Computed values

TiNbSi4 [F222] by DFT (PBEsol) → electronic density of states near the Fermi level (within about 0.2 eV) 0.255 states/eV per atom, modulus of rigidity (Hill average) 129.5 GPa, Young's modulus (Voigt–Reuss–Hill average) 309.6 GPa
Mo, (111) film, about 13 Å thick, with In for the outermost Mo by WC → electronic density of states near the Fermi level (within about 0.2 eV) 0.901 states/eV per atom
Fe2Ni intermetallic [P-3m1, no. 164], (10-10) surface, 13.5 Å film by DFT-LDA (remark: doubtful) → electronic density of states near the Fermi level (within about 0.2 eV) 1.353 states/eV per atom, near-E_F spin polarization -22.08 %, max. atomic spin moment m_s 2.583 μB
barium magnesium silicide (BaMgSi) [P4/nmm, no. 129] by WC → electronic density of states near the Fermi level (within about 0.2 eV) 0.129 states/eV per atom
titanium chromium carbide (TiCrC2) [R-3m, no. 166], (11-20) surface, 5.9 Å film by DFT (PBEsol) → electronic density of states near the Fermi level (within about 0.2 eV) 0.602 states/eV per atom
TiTaRu4Al2 intermetallic [R-3m, no. 166] by r2SCAN meta-GGA → electronic density of states near the Fermi level (within about 0.2 eV) 0.535 states/eV per atom
PdAu intermetallic [P-6m2, no. 187], (11-20) surface, 4.2 Å film by DFT (PBEsol) → electronic density of states near the Fermi level (within about 0.2 eV) 1.194 states/eV per atom
Ti [P6/mmm], (10-10) surface, 9.0 Å film by r2SCAN meta-GGA → electronic density of states near the Fermi level (within about 0.2 eV) 1.283 states/eV per atom
B2 AuMg (110) [Pm-3m, no. 221], 4.6 Å film by PBE+D3(BJ) → electronic density of states near the Fermi level (within about 0.2 eV) 0.556 states/eV per atom
Ca2CuO3 [Immm], (001) surface, 12.0 Å film by r2SCAN+D3(BJ) (remark: doubtful) → electronic density of states near the Fermi level (within about 0.2 eV) 0.110 states/eV per atom
Tl [Im-3m], (111) surface, 16.1 Å film by DFT (PBE) (remark: doubtful) → electronic density of states near the Fermi level (within about 0.2 eV) 0.313 states/eV per atom
CsCl-type CoAl (110), 10.1 Å film by DFT (PBE) → electronic density of states near the Fermi level (within about 0.2 eV) 0.590 states/eV per atom
CaFe2PAs (100) [I4mm, no. 107], 7.7 Å film by DFT (PBE) (remark: doubtful) → electronic density of states near the Fermi level (within about 0.2 eV) 0.875 states/eV per atom
FeSi-type CrSi (001), 4.5 Å film by WC (remark: doubtful) → electronic density of states near the Fermi level (within about 0.2 eV) 0.579 states/eV per atom
iron cobalt boride (FeCoB) [Ima2, no. 46], (010) surface, 10.0 Å film by DFT (PBEsol) → electronic density of states near the Fermi level (within about 0.2 eV) 0.859 states/eV per atom, near-E_F spin polarization -35.94 %, max. atomic spin moment m_s 2.586 μB
PdNiSi2 [Pmn21], (010) surface, 10.7 Å film by DFT (PBEsol) → electronic density of states near the Fermi level (within about 0.2 eV) 0.335 states/eV per atom